{"compound": "strontium difluoride", "space_group": "No. 189", "observed": "SrF2 (Fm-3m): density 4.24 g/cm³ (293 K), cohesive energy 1534 kJ/mol (atomization energy of the solid, per formula unit)", "method": "r2SCAN", "theoretical density [g/cm³]": 4.78, "energy above the convex hull of competing phases [meV per atom]": 33, "energy of cohesion [eV per atom]": 5.39}
{"compound": "V3Ti2P5", "space_group": "No. 63", "method": "r2SCAN+rVV10", "theoretical density [g/cm³]": 4.56, "energy above the convex hull of competing phases [meV per atom]": 29, "energy of cohesion [eV per atom]": 5.30, "total density of states (TDOS) at EF [per eV per atom]": 0.51}
{"compound": "Nb2Sn2O5", "space_group": "No. 4", "method": "r2SCAN+rVV10", "theoretical density [g/cm³]": 5.64, "energy above the convex hull of competing phases [meV per atom]": 65, "energy of cohesion [eV per atom]": 6.07, "total density of states (TDOS) at EF [per eV per atom]": 0.04}
{"compound": "Mg4NiO5", "space_group": "I4/m", "method": "r2SCAN", "theoretical density [g/cm³]": 4.24, "energy above the convex hull of competing phases [meV per atom]": 6, "energy of cohesion [eV per atom]": 5.19}
{"compound": "FeMnSe2I", "space_group": "No. 160", "method": "r2SCAN+rVV10", "theoretical density [g/cm³]": 5.12, "energy above the convex hull of competing phases [meV per atom]": 55, "energy of cohesion [eV per atom]": 3.62}
{"compound": "Ga5Ge2", "space_group": "No. 61", "method": "r2SCAN", "theoretical density [g/cm³]": 4.94, "energy above the convex hull of competing phases [meV per atom]": 16, "energy of cohesion [eV per atom]": 3.12}
{"compound": "K2CsAs", "space_group": "No. 225", "method": "r2SCAN", "theoretical density [g/cm³]": 3.36, "energy above the convex hull of competing phases [meV per atom]": 10, "energy of cohesion [eV per atom]": 1.76}
{"compound": "Mo6TiN2S6", "space_group": "No. 148", "method": "r2SCAN", "theoretical density [g/cm³]": 5.77, "energy above the convex hull of competing phases [meV per atom]": 309, "energy of cohesion [eV per atom]": 4.99, "total density of states (TDOS) at EF [per eV per atom]": 0.51}
{"compound": "Cu7MgRh6O14", "space_group": "R-3", "method": "r2SCAN", "theoretical density [g/cm³]": 6.70, "energy above the convex hull of competing phases [meV per atom]": -5, "energy of cohesion [eV per atom]": 4.58, "total density of states (TDOS) at EF [per eV per atom]": 0.37}
{"compound": "ZnSnS", "space_group": "P21", "method": "r2SCAN+rVV10", "theoretical density [g/cm³]": 4.95, "energy above the convex hull of competing phases [meV per atom]": 64, "energy of cohesion [eV per atom]": 3.33, "total density of states (TDOS) at EF [per eV per atom]": 0.06}
{"compound": "Co4Rh5Be3", "space_group": "P4/mmm", "method": "PBEsol", "theoretical density [g/cm³]": 9.71, "energy above the convex hull of competing phases [meV per atom]": 62, "total density of states (TDOS) at EF [per eV per atom]": 0.89}
{"compound": "Pb6Se5", "space_group": "No. 12", "method": "r2SCAN+rVV10", "theoretical density [g/cm³]": 8.28, "energy above the convex hull of competing phases [meV per atom]": 110, "energy of cohesion [eV per atom]": 3.42, "total density of states (TDOS) at EF [per eV per atom]": 0.08}
{"compound": "Sr2CoPd2Si", "space_group": "C2/m", "method": "r2SCAN", "theoretical density [g/cm³]": 6.76, "energy above the convex hull of competing phases [meV per atom]": 246, "energy of cohesion [eV per atom]": 3.91, "total density of states (TDOS) at EF [per eV per atom]": 0.44}
{"compound": "Bi2FeW", "space_group": "No. 164", "method": "r2SCAN+rVV10", "theoretical density [g/cm³]": 12.11, "energy above the convex hull of competing phases [meV per atom]": 775, "energy of cohesion [eV per atom]": 3.83, "total density of states (TDOS) at EF [per eV per atom]": 0.62}
{"compound": "ScKr2F7", "space_group": "No. 99", "method": "r2SCAN", "theoretical density [g/cm³]": 3.29, "energy above the convex hull of competing phases [meV per atom]": 74, "energy of cohesion [eV per atom]": 2.69}
{"compound": "Ca4RuO6", "space_group": "R-3c", "method": "r2SCAN", "theoretical density [g/cm³]": 4.25, "energy above the convex hull of competing phases [meV per atom]": 15, "energy of cohesion [eV per atom]": 5.56}
{"compound": "Fe2Rh3Si", "space_group": "P-3m1", "method": "r2SCAN", "theoretical density [g/cm³]": 9.56, "energy above the convex hull of competing phases [meV per atom]": 35, "energy of cohesion [eV per atom]": 5.51, "total density of states (TDOS) at EF [per eV per atom]": 0.42}
{"compound": "ditungsten trinitride", "space_group": "No. 8", "method": "r2SCAN", "theoretical density [g/cm³]": 12.52, "energy of cohesion [eV per atom]": 6.62, "total density of states (TDOS) at EF [per eV per atom]": 0.024}
{"compound": "Ni2Mg5O8", "space_group": "No. 71", "method": "r2SCAN+U", "theoretical density [g/cm³]": 4.23, "energy above the convex hull of competing phases [meV per atom]": 3}
{"compound": "Cu5Li4O10", "space_group": "No. 12", "method": "r2SCAN", "theoretical density [g/cm³]": 4.59, "energy of cohesion [eV per atom]": 3.93}
{"compound": "ZrSr3Se5", "space_group": "No. 51", "method": "r2SCAN", "theoretical density [g/cm³]": 4.33, "energy above the convex hull of competing phases [meV per atom]": 41, "energy of cohesion [eV per atom]": 4.70}
{"compound": "Be2Al4GeSiN8", "space_group": "P1", "method": "r2SCAN", "theoretical density [g/cm³]": 3.66, "energy above the convex hull of competing phases [meV per atom]": 22, "energy of cohesion [eV per atom]": 5.63}
{"compound": "Cr4CH3", "space_group": "No. 221", "method": "r2SCAN", "theoretical density [g/cm³]": 6.04, "energy above the convex hull of competing phases [meV per atom]": 83, "energy of cohesion [eV per atom]": 3.61, "total density of states (TDOS) at EF [per eV per atom]": 0.24}
{"compound": "InMg3N3", "space_group": "No. 160", "method": "r2SCAN", "theoretical density [g/cm³]": 4.05, "energy above the convex hull of competing phases [meV per atom]": 51, "energy of cohesion [eV per atom]": 3.76}
{"compound": "SrGePN3", "space_group": "No. 62", "method": "r2SCAN", "theoretical density [g/cm³]": 4.27, "energy above the convex hull of competing phases [meV per atom]": 90, "energy of cohesion [eV per atom]": 4.69, "total density of states (TDOS) at EF [per eV per atom]": 0.02}
{"compound": "fingerite (V6Cu11O26)", "observed": "density 4.776 g/cm³ (fingerite, from X-ray cell)", "method": "r2SCAN+U", "theoretical density [g/cm³]": 4.78, "energy above the convex hull of competing phases [meV per atom]": 6}
{"compound": "CrSiTeO7", "space_group": "P21/c", "method": "r2SCAN+rVV10", "theoretical density [g/cm³]": 5.08, "energy above the convex hull of competing phases [meV per atom]": 67, "energy of cohesion [eV per atom]": 5.04}
{"compound": "AlCoB", "space_group": "No. 139", "method": "r2SCAN", "theoretical density [g/cm³]": 5.15, "energy above the convex hull of competing phases [meV per atom]": 290, "energy of cohesion [eV per atom]": 4.90, "total density of states (TDOS) at EF [per eV per atom]": 0.29}
{"compound": "AlYSr2O5", "space_group": "No. 11", "method": "r2SCAN", "theoretical density [g/cm³]": 4.67, "energy above the convex hull of competing phases [meV per atom]": 57, "energy of cohesion [eV per atom]": 6.16}
{"compound": "LaSr2O3", "space_group": "No. 139", "method": "r2SCAN", "theoretical density [g/cm³]": 5.87, "energy above the convex hull of competing phases [meV per atom]": 62, "energy of cohesion [eV per atom]": 5.63, "total density of states (TDOS) at EF [per eV per atom]": 0.22}
{"compound": "RuAg3Cl6", "space_group": "No. 146", "method": "r2SCAN+rVV10", "theoretical density [g/cm³]": 4.87, "energy above the convex hull of competing phases [meV per atom]": 18, "energy of cohesion [eV per atom]": 3.12}
{"compound": "In2SiSe5", "space_group": "No. 164", "method": "r2SCAN+rVV10", "theoretical density [g/cm³]": 5.66, "energy above the convex hull of competing phases [meV per atom]": 256, "energy of cohesion [eV per atom]": 3.31, "total density of states (TDOS) at EF [per eV per atom]": 0.18}